Calculated properties

- Bi2 Sb2 Te3 [No. 166]: HSE06, intrinsic part, bands filled at 300 K spin Hall conductivity (HSE06) 227 ħ/e S/cm, unconventional spin Hall conductivity (HSE06, spin polarisation along the spin flow) 152 ħ/e S/cm
- Cu3Au-type ZrPt3: HSE06, intrinsic part, bands filled at 300 K spin Hall conductivity (HSE06) -25 ħ/e S/cm, unconventional spin Hall conductivity (HSE06, spin polarisation along the spin flow) 0 ħ/e S/cm
- Ta2CdC (tantalum cadmium carbide) [No. 194]: HSE06, intrinsic part, bands filled at 300 K spin Hall conductivity (HSE06) -1057 ħ/e S/cm, unconventional spin Hall conductivity (HSE06, spin polarisation along the spin flow) 47 ħ/e S/cm